Calculations on Cs₂Ba₂TiNb₂O₁₀ (Cmcm, No. 63) with r²SCAN, for its lowest face yield a γs of 0.08 J/m² and an E_vac − E_VBM for this surface of 3.10 eV.
Calculations on Sr2MgN2 (P21/m) with r²SCAN+rVV10, for its lowest face yield a γs of 0.66 J/m² and an E_vac − E_VBM for this surface of 2.12 eV.